First-principles data

According to LAK on r²SCAN geometries, an In atom (neighbours O at 2.10, 2.12, 2.15, 2.23, 2.30 and 2.32 Å; nearest metal In at 2.96 Å; 5.15 Å from the defect) at an O vacancy (charge +1; the missing O was bonded to 1 In, 1 Ga and 2 Zn; nearest metals Ga at 1.9 Å, Zn at 2.2 Å, Zn at 2.3 Å, In at 2.4 Å and Zn at 3.3 Å) in amorphous InGaZnO4 (remark: not checked against measurements; a learned potential made the glass; it may ionize in a larger cell; the isotropic part lacks core polarization; this form is never the stable one in HSE06) has an isotropic hyperfine constant A_iso of ¹¹⁵In of 106 MHz, a principal hyperfine parameter A_ii of ¹¹⁵In (smallest in magnitude) of 103 MHz, a principal value of A(¹¹⁵In) with the second-largest magnitude of 103 MHz and an A_max(¹¹⁵In) (hyperfine principal value of largest magnitude) of 111 MHz.